DFT results

tetragonal Sn2CGe (P-4m2, no. 115) / DFT-PBE / heat of formation: 0.6 eV per atom
Mo6PtAl (Pm-3), -1% uniaxial strain along [001] / EAM (force field) / volume: 16 Å3/atom
orthorhombic NbMo (Cmmm, no. 65), under biaxial strain of +3% in the (100) plane / DFT-PBE / lowest zone-center optical phonon frequency (negative if imaginary): 177.2 1/cm
ScBa2BiO6 (P4/mmm), +3% biaxial strain in the (001) plane / PET-OMat-S (machine-learned potential) / volume: 16 Å3/atom